| compound | space group | case | theory | remark | result |
|---|---|---|---|---|---|
| InGaZnO₄ in the amorphous phase | - | Zn atom (bonded to 4 O at 1.97 to 2.00 Å), defect-free, quenched sample 2 | HSE06 on r²SCAN geometries | such values missed their lab check; a learned potential made the glass; the sign means little, as η is near 1 | ⁶⁷Zn quadrupolar coupling constant C_Q -9.3 MHz |
| amorphous indium-gallium-zinc oxide with a cation ratio of In:Ga:Zn = 3:1:2 | - | - | r2SCAN | a learned potential made the glass | percentage of Ga atoms with coordination number 4 73 %; percentage of Ga atoms with coordination number 5 25 %; percentage of Ga atoms with coordination number 6 2 % |
| Si(100)-(2×1), with one NH2 and one H on each dimer, and every NH2 on the same side of the row | - | etch step (*Si)2(*SiH)Si(NH2) + HF(g) → (*Si)2SiF(NH2) + *SiH2 (HF breaking the Si-Si dimer bond), 1.18 nm² cell | rev-vdW-DF2//r²SCAN+rVV10 | not checked against measurements | reactant adsorption energy (negative if bound) -0.78 eV; relative energy of the product (separated reactants = 0) -1.40 eV |
| intermetallic CuAl(110) slab | C2/m | outer planes as cut: Al/Al/Cu/Al at depths of 0.0/0.5/0.9/1.3 Å, axes: 12.1 × 4.1 × 6.9 Å | rev-vdW-DF2 | not checked against measurements | surface energy per unit area (at mid-range chemical potentials) 1.58 J m⁻²; surface energy per unit area (Al-poor limit) 1.60 J m⁻²; surface energy per unit area (Al-rich limit) 1.56 J m⁻² |
| bare TiN(100) | - | reaction Si(nPr)(OMe)3 → Si(nPr)(OMe)2* + OMe* (Si(nPr)(OMe)3 = trimethoxy(propyl)silane), 1.16 nm² cell | r²SCAN+rVV10 | this method missed its lab check on barriers; crowded by its periodic images | activation barrier from the adsorbed state 0.95 eV; ETS relative to the separated reactants -1.36 eV |
| molecular O₂ interstitial defect in a-In₂O₃ | - | at a site beside a void where it rests at charge 0 as a triplet O2 molecule, with O bonded to no metal, and O bonded to no metal, Fermi level at the conduction band minimum, against O2 gas | HSE06 | a learned potential made the glass; not checked against measurements, and a related check on crystals missed; without dispersion; one site in one model | formation energy at charge 0 0.89 eV; formation energy at charge -1 0.56 eV; formation energy at charge -2 0.83 eV |
| clean Ag(111) | - | ordered monolayer of the thiol C8H18S (R-SH → RS* + ½ H2, R = octyl), 5.56 molecules per nm², 2 per cell | optB88-vdW on rev-vdW-DF2 geometries | not checked against measurements; noisy by about 0.05 eV | φ (uncoated substrate) 4.79 eV |
| alpha-GeTe | R3m | interstitial Pd | r²SCAN+rVV10 | - | QTAIM charge of the Pd atom with the defect in the 0 charge state -0.29 e |
| β-Si3N4 | P63/m | Sb on N's site, charge 0, on the N site with 3 Si at 1.73 to 1.74 Å | r2SCAN | leaves out electrons in basins with no nucleus | N Bader charge averaged over 2 atoms located 3.3 Å from the center of the defect -2.31 e; atoms-in-molecules (AIM) charge of one nitrogen atom 3.6 Å from the defect's center -2.31 e; atoms-in-molecules (AIM) charge of one silicon atom 3.7 Å from the defect's center 3.09 e; atoms-in-molecules (AIM) charge of one silicon atom 4.3 Å from the defect's center 3.09 e; atoms-in-molecules (AIM) charge of one nitrogen atom 4.7 Å from the defect's center -2.31 e |
| amorphous 3:1:1 indium-gallium-zinc oxide | - | Zn atom (bonded to 4 O; 3.13 Å from the defect) at interstitial H (charge +1; as a hydroxyl; nearest metals In at 2.4 Å, In at 2.5 Å, In at 2.6 Å, Ga at 3.1 Å and In at 3.1 Å) | r2SCAN | such values missed their lab check; a learned potential made the glass | ⁶⁷Zn quadrupolar coupling constant C_Q 21.6 MHz; quadrupolar asymmetry parameter ηQ 0.50 |
| NF₃ on trimethylsilylated α-cristobalite SiO₂(101) (2.4 OSiMe3 and 2.4 OH per nm²) | - | coverage 0.61 per nm², reacted: split into CH3NF2 (with CH3 from the surface, unbound) and F (on Si), 1 F-N bond opened | HSE06-D3//r²SCAN+rVV10 | not checked against measurements; one of several forms of this termination; other products may be lower | adsorption energy with surface reaction, referenced to the gas-phase molecule (exothermic negative) -3.62 eV |
| clean Ru(0001) | - | reaction Hthd → C11H19O2* + H* (by C-H scission; Hthd = 2,2,6,6-tetramethyl-3,5-heptanedione (enol)), 1.57 nm² cell | optB88-vdW//r²SCAN+rVV10 | not checked against measurements | reaction energy with the products still adsorbed and the surface annealed, referenced to the separated reactants -1.93 eV |
| Ir thermal ALD (CpIr(CH2CHCHCH2)/purge/H₂O/purge) on Ir(211) | - | doses: 10 Pa for 2 s then 100 Pa for 10 s, with 5 s purges | a mean-field microkinetic model on r²SCAN+rVV10//rev-vdW-DF2 (worse than guessing on published processes) | this model missed its lab check; every site acts as a step edge in the model; the precursor already loosens a ligand as it lands; the model has no sink for the precursor's carbon, so any that stays limits growth; no growth of Ir, with solid C favoured; that may be false, as this functional puts deposition too far uphill | net Ir GPC at 200 °C 0.00 atoms/nm²; net Ir GPC at 300 °C 0.00 atoms/nm² |
| unimolecular decomposition ReO₃Br⁻ → O⁻ + ReO₂Br in vacuum | - | - | ωB97M-V//ωB97X-D3(BJ) | not checked against measurements | fragmentation energy at 0 K 6.36 eV |
| dissociation of adsorbed AlClF into AlCl* and F* on Al-terminated RuAl(100) | - | - | r²SCAN+rVV10//rev-vdW-DF2 | the same calculation in rev-vdW-DF2 missed its lab check | forward barrier Ea,fwd, referenced to the adsorbed reactant 0.85 eV |
| amorphous ternary oxide containing indium and gallium in a mole ratio of 1 to 1 | - | H atom (of a hydroxyl; nearest O at 0.993 and 1.77 Å; its O has Ga at 1.93 Å (which has 5 O), In at 2.12 Å (5 O)) at interstitial H (charge +1; as a hydroxyl; nearest metals Ga at 2.4 Å, In at 2.6 Å, In at 2.6 Å, In at 2.9 Å and In at 3.2 Å) | r2SCAN | such values missed their lab check, which had only other elements; a learned potential made the glass | ²H C_Q 0.212 MHz; quadrupolar asymmetry parameter ηQ 0.11 |
| amorphous In-Ga-Zn oxide (In:Ga:Zn = 3:2:1) | - | Zn atom (bonded to 4 O; 3.11 Å from the defect) at interstitial H (charge -1; as H on metal; nearest metals Zn at 1.8 Å, In at 1.9 Å, Ga at 2.9 Å, Zn at 3.1 Å and In at 3.1 Å) | LAK on r²SCAN geometries | such values missed their lab check; a learned potential made the glass; usually not the lowest form at this charge | ⁶⁷Zn quadrupolar coupling constant C_Q 18.3 MHz |
| Mn at the Σ3(111)[11̄0] coherent twin boundary in fcc Cu | - | substituting for Cu, 3.01 solute atoms per nm² | PBEsol | the solute's site lies off the boundary plane | magnetic moment of the Mn solute 3.46 Bohr magnetons |
| clean W(110) | - | (tert-butylimido)tris(dimethylamido)tantalum adsorbed, 1.13 nm² cell | rev-vdW-DF2//r²SCAN+rVV10 | this method missed its lab check on desorption | ΔE_ads for the molecularly adsorbed state (negative = stable) -3.99 eV |
| gas-phase reaction BCl2 → BCl + Cl | - | - | PBE0-D3(BJ) | - | initial-state B-Cl bond length for the ligand that is lost 1.719 angstrom; cumulative Wiberg-Mayer bond order of the leaving ligand to the remaining fragment 1.35; reciprocal of the compliance constant of the bond that breaks 373 N/m; sum of Bader atomic charges over the leaving ligand in the reactant -0.71 e; bond snapping energy (electronic, unrelaxed fragments) 375 kJ mol⁻¹ |
| the gas-phase abstraction PtF6 + H → PtF5 + HF | - | - | PW6B95-D3(BJ)//ωB97X-D3(BJ) | the same calculation in ωB97M-V missed its lab check on transition metals' reaction enthalpies; strong spin-orbit coupling is left out | molar reaction enthalpy ΔrH at T = 298 K -367.8 kJ mol⁻¹ |
| reaction CoCp(CO)* → Co(Cp)* + CO* on Co(0001) | - | - | r²SCAN+rVV10//rev-vdW-DF2 | the same calculation in rev-vdW-DF2 missed its lab check; the saddle has no imaginary mode on a rigid slab; the barrier may be far too high, as the path may not begin at the reactant's lowest pose; an earlier saddle may be higher | forward barrier Ea,fwd, referenced to the adsorbed reactant 0.88 eV |
| ScAl7N8 | Cm | C on Sc's site, an ordered alloy | DD-RSH-CAM | - | nearest-neighbour C–N distance, charge state +1 1.56 angstrom; displacement of C from the lattice site in charge state +1 0.06 angstrom; nearest-neighbour C–N distance, charge state 0 1.47 angstrom; displacement of C from the lattice site in charge state 0 0.64 angstrom; nearest-neighbour C–N distance, charge state -1 1.57 angstrom; displacement of C from the lattice site in charge state -1 0.98 angstrom |
| Ge | - | substitutional Hf impurity (Hf_Ge), neutral, Hf relaxed off the site, like an interstitial beside a vacancy | PBEsol | rough, as its electronic state depends on the k-points; the host's gap nearly or wholly closes in this functional; rough, as an atom is too loosely held to be harmonic; sensitive to a small gap between the defect's levels | Hf–Ge stretching force constant for the 3 nearest Ge atoms among the neighbors of Hf and of its initial site 6.1 eV/Å²; radial force constant for the 4th to 6th shortest Hf–Ge contacts (counting Ge atoms neighbouring Hf or its unrelaxed site) 5.4 eV/Å²; radial force constant for the 7th to 9th shortest Hf–Ge contacts (counting Ge atoms neighbouring Hf or its unrelaxed site) 2.0 eV/Å²; stretching constant k(Hf–Ge) for the 10th nearest Ge among atoms neighboring Hf or its starting site 0.5 eV/Å² |
| H-covered Ni(111) at a coverage of 6.4 H atoms/nm², starting from the clean surface | - | 0.62 nm² cell | r²SCAN+rVV10 | - | total number of ruptured back bonds in the cell 0.0 |
| amorphous HfO2 with 6.7 OH per nm² | - | reaction O-H* + HfCp2Me2 → O-Hf(C5H5)2Me* + CH4 (HfCp2Me2 = bis(cyclopentadienyl)dimethylhafnium) at a full inhibitor layer of acetylacetone (enol) (bound by Hacac + OH* → C5H7O2* + H2O; 3.3 per nm²), 1.19 nm² cell, gas at 10 Pa | transition-state theory on ωB97M-V//r²SCAN+rVV10 | not checked against measurements; a surface atom is drawn up, over an unknown barrier; an unconfirmed saddle; one patch of a glass that a learned potential made; with estimated vibrations | log10 of the rate constant from the adsorbed state in s⁻¹ at 250 °C -13.5 |
| reaction CuI* → Cu* + I* on Al-terminated θ-CuAl2(001) precovered with 10.9 Al per nm² | - | 1.46 nm² cell | harmonic transition-state theory on r²SCAN+rVV10//rev-vdW-DF2 | the same calculation in rev-vdW-DF2 missed its lab check on clean surfaces' barriers; the saddle has no imaginary mode on a rigid slab | log10 of the reverse rate constant in s⁻¹ at 300 °C, per site at unit coverages 7.0; log10 of the reactive sticking coefficient at 300 °C 0.0 |
| HI on the (110) surface of molybdenum precovered with 6.2 bromine atoms per nm² | - | 1.12 nm² cell | rev-vdW-DF2 | - | net atoms-in-molecules (AIM) charge of the adsorbate -0.05 e; ΔΦ_ads -0.18 eV; highest harmonic vibrational frequency of the adsorbate 1593 cm⁻¹ |
| reaction Ta(CH3NCH2)(N(CH3)2)* → Ta(N(CH3)2)* + CH3NCH2* on N-terminated ε-TaN(10-11) | - | - | harmonic transition-state theory on RPBE//rev-vdW-DF2 | - | log10 of the forward rate coefficient in s⁻¹ at 200 °C 4.0; log10 of the forward rate coefficient in s⁻¹ at 300 °C 5.6; log10 of the forward rate coefficient in s⁻¹ at 400 °C 6.7; log10 of the reverse rate constant in s⁻¹ at 300 °C, per site at unit coverages 2.0 |
| 4H-SiC | - | defect pair of a H interstitial defect and a C-on-Si antisite defect (Hᵢ–C_Si), 4H polytype, charge +1, on the Si site with 4 C at 1.88 to 1.89 Å, atom: C with 1 H at 1.09 Å and 3 Si at 1.85 to 1.86 Å, 1.1 Å from the defect | PBEsol ΔSCF on r²SCAN geometries | such values missed their lab check; it made C-H's shift too negative | C 1s XPS chemical shift vs. the equivalent site in the defect-free crystal 0.08 eV; C 1s BE shift referenced to the mean over C sites in the pristine host 0.06 eV |
| baddeleyite (ZrO₂) | - | S at the O position (S_O), on the O site with 3 Zr neighbours at a mean 2.09 Å, net spin 0 μB at charge +6 and 1 μB at charge +5, in a metastable form at charge +5 | r2SCAN | it has rearranged away from the named sites; one charge is never the lowest (negative U); an unsure charge correction; such energies were too low in their lab check | vertical defect-to-conduction-band transition energy, initial charge +5 1.74 eV |
| [Au(C₃H₄N₂)(H₂O)]+ in aqueous media | - | linear, singlet, ligand bound by 1 ring N, protonated at ring N; ligand, in any protonation state: pyrazole | B3LYP-D4/C-PCM with no outer waters | - | O–H bond length for the most positively charged H 0.974 angstrom; vibrational ZPE 259.1 kJ mol⁻¹; coordination number of gold 2 |